Calculated properties

a mean-field microkinetic model on optB88-vdW//rev-vdW-DF2 (worse than guessing on published processes) gives thermal ALD of CuAl on Al/Cu-terminated η2-CuAl(001) (axes b < c < a) from Cu(acac)2, then Al(CH3)3, then H2 (doses: 10 Pa for 2 s then 100 Pa for 10 s then 100 Pa for 10 s, with 5 s purges, acac: acetylacetonate) (remark: this model missed its lab check; growth from the precursor alone may be false; the precursor already loosens a ligand as it lands; the model has no sink for the precursor's carbon, so any that stays limits growth; saturation is unsure, as dense layers rebuild the surface; the cycles deposit an excess of the co-reactant's metal, with solid Al2O3 favoured; the co-reactant alone keeps depositing its own metal) a net Al growth per cycle (400 °C) of 2.9 atoms/nm² and a net Cu growth per cycle (400 °C) of 0.0065 atoms/nm². a mean-field microkinetic model on RPBE//rev-vdW-DF2 (worse than guessing on published processes) predicts that thermal atomic layer deposition of Ni2Al3 from sequential pulses of Ni(Me-amd)2, AlCl3 and H2 on the Al-terminated Ni2Al3(10-11) surface (doses: 10 Pa for 2 s then 100 Pa for 10 s then 100 Pa for 10 s, with 5 s purges, Me-amd: N,N'-dimethylacetamidinate) (remark: this model missed its lab check; growth from the precursor alone may be false; the precursor already loosens a ligand as it lands; the model has no sink for the precursor's carbon, so any that stays limits growth; saturation is unsure, as dense layers rebuild the surface; no growth of Ni2Al3, with solid AlN favoured; that may be false, as this functional puts deposition too far uphill; not yet steady; deposition starts late, within 200 more cycles) has a net Al growth per cycle (100 °C) of 0.00 atoms/nm² and a net Ni growth per cycle (100 °C) of 0.025 atoms/nm². a mean-field microkinetic model on rev-vdW-DF2 (worse than guessing on published processes) predicts that thermal ALD of CuAl2 on Al/Cu-terminated θ-CuAl2(101) from Cu(P(CH3)3)(acac), then Al(CH3)2Cl, then H2 (doses: 10 Pa for 2 s then 100 Pa for 10 s then 100 Pa for 10 s, with 5 s purges, acac: acetylacetonate) (remark: this model missed its lab check; growth from the precursor alone may be false; the precursor already loosens a ligand as it lands; the model has no sink for the precursor's carbon, so any that stays limits growth; saturation is unsure, as dense layers rebuild the surface; self-limited growth, off the film's composition, with solid Al2O3 favoured) has a net Al growth per cycle (400 °C) of 0.077 atoms/nm² and a net Cu growth per cycle (400 °C) of 0.17 atoms/nm². a mean-field microkinetic model on RPBE//rev-vdW-DF2 (worse than guessing on published processes) predicts that thermal ALD of Al3Ti on Al-terminated Al3Ti(110) from TiF4, then Al(CH3)2Cl, then H2 (doses: 10 Pa for 2 s then 100 Pa for 10 s then 100 Pa for 10 s, with 5 s purges) (remark: this model missed its lab check; saturation is unsure, as dense layers rebuild the surface; no growth of Al3Ti, with solid TiC favoured; that may be false, as this functional puts deposition too far uphill; the amount may depend on the film's assumed reach; the co-reactant alone keeps depositing its own metal) has a net Al growth per cycle (300 °C) of -0.28 atoms/nm² and a net Ti growth per cycle (300 °C) of -0.095 atoms/nm². a mean-field microkinetic model on rev-vdW-DF2 (worse than guessing on published processes) predicts that Al3Sc-on-Al3Sc(111) thermal ALD (Al/Sc-terminated starting surface, ScBr3 pulse then AlH(CH3)2 pulse) (doses: 10 Pa for 2 s then 100 Pa for 10 s, with 5 s purges) (remark: this model missed its lab check; saturation is unsure, as dense layers rebuild the surface; the cycles deposit an excess of the co-reactant's metal, with solid C favoured; the co-reactant alone keeps depositing its own metal; not yet steady; growth may be false, as a reactant would probably just condense) has a net Al growth per cycle (200 °C) of 670 atoms/nm² and a net Sc growth per cycle (200 °C) of 0.11 atoms/nm². a mean-field microkinetic model on r²SCAN+rVV10//rev-vdW-DF2 (worse than guessing on published processes) predicts that thermal ALD of NiAl on Al-terminated NiAl(100) from Ni(Me-amd)2, then Al(CH3CH(CH2)CH3)3 (doses: 10 Pa for 2 s then 100 Pa for 10 s, with 5 s purges, Me-amd: N,N'-dimethylacetamidinate) (remark: this model missed its lab check; growth from the precursor alone may be false; the precursor already loosens a ligand as it lands; the model has no sink for the precursor's carbon, so any that stays limits growth; saturation is unsure, as dense layers rebuild the surface; unlimited, CVD-like growth from an endless supply of gas, off the film's composition, with solid C favoured; the co-reactant alone keeps depositing its own metal; not yet steady) has a net Al growth per cycle (200 °C) of 480 atoms/nm² and a net Ni growth per cycle (200 °C) of 5.2 atoms/nm². a mean-field microkinetic model on optB88-vdW//rev-vdW-DF2 (worse than guessing on published processes) gives thermal ALD of CoAl on Al/Co-terminated CoAl(110) from Co(tmeda)Cl2, then Al(CH3)3 (doses: 10 Pa for 2 s then 100 Pa for 10 s, with 5 s purges, tmeda: tetramethylethylenediamine) (remark: this model missed its lab check; the model has no sink for the precursor's carbon, so any that stays limits growth; the cycles deposit an excess of the co-reactant's metal, with solid C favoured; the co-reactant alone keeps depositing its own metal) a net Al growth per cycle (400 °C) of 11 atoms/nm² and a net Co growth per cycle (400 °C) of 0.00 atoms/nm². a mean-field microkinetic model on optB88-vdW//rev-vdW-DF2 (worse than guessing on published processes) predicts that thermal ALD of RuAl on Al/Ru-terminated RuAl(110) from Ru(C6H6)(chd), then Al(C2H5)3 (doses: 10 Pa for 2 s then 100 Pa for 10 s, with 5 s purges, chd: 1,3-cyclohexadiene) (remark: this model missed its lab check; the model has no sink for the precursor's carbon, so any that stays limits growth; no growth of RuAl, with solid C favoured; that may be false, as this functional puts deposition too far uphill) has a net Al growth per cycle (400 °C) of 0.00 atoms/nm² and a net Ru growth per cycle (400 °C) of 0.00 atoms/nm². a mean-field microkinetic model on r²SCAN+rVV10//rev-vdW-DF2 (worse than guessing on published processes) gives thermal ALD of IrAl on Al/Ir-terminated IrAl(110) from IrCl(CO)3, then Al(CH3)3 (doses: 10 Pa for 2 s then 100 Pa for 10 s, with 5 s purges) (remark: this model missed its lab check; growth from the precursor alone may be false; the model has no sink for the precursor's carbon, so any that stays limits growth; saturation is unsure, as dense layers rebuild the surface; no growth of IrAl, with solid C favoured; that may be false, as this functional puts deposition too far uphill) a net Al growth per cycle (100 °C) of 0.0056 atoms/nm² and a net Ir growth per cycle (100 °C) of 0.062 atoms/nm².